DFT results

[harmonic transition-state theory on r2SCAN+rVV10//rev-vdW-DF2] the reaction Ru(PhEt)(chd)* → Ru(chd)* + PhEt* on Ru(0001) precovered with 10.1 H per nm², 1.59 nm² cell, PhEt: ethylbenzene, chd: 1,3-cyclohexadiene (remark: the same calculation in rev-vdW-DF2 missed its lab check on clean surfaces' barriers; the search may have missed a lower arrangement of the layer; the path may rise further; only an estimate, as no saddle converged; may be too fast, as any rise to the separated fragments isn't counted): log10(k_1/s⁻¹), forward step, T = 200 °C = -2.4, log10(k_1/s⁻¹), forward step, T = 300 °C = 0.2, log10(k_1/s⁻¹), forward step, T = 400 °C = 2.0
[harmonic transition-state theory on r2SCAN+rVV10//rev-vdW-DF2] conversion of adsorbed CH₂CCHCCH and adsorbed oxygen into adsorbed CHCCHCCH and adsorbed OH on Mo(321) (remark: the same calculation in rev-vdW-DF2 missed its lab check on barriers): log10 of the forward reaction rate per site in s⁻¹ at unit coverages and 200 °C = 2.6, log10 of the forward reaction rate per site in s⁻¹ at unit coverages and 300 °C = 4.3, log10 of the forward reaction rate per site in s⁻¹ at unit coverages and 400 °C = 5.5, common logarithm of the rate constant of the back reaction in s⁻¹ per site, at 300 °C and unit coverages = 6.3
[harmonic transition-state theory on rev-vdW-DF2] the reaction CH2CH* → CH2* + CH* on Rh(111) (remark: this method missed its lab check on barriers): log10(k_1/s⁻¹), forward step, T = 200 °C = 4.1, log10(k_1/s⁻¹), forward step, T = 300 °C = 5.7, log10(k_1/s⁻¹), forward step, T = 400 °C = 6.8, common logarithm of the rate constant of the back reaction in s⁻¹ per site, at 300 °C and unit coverages = 2.4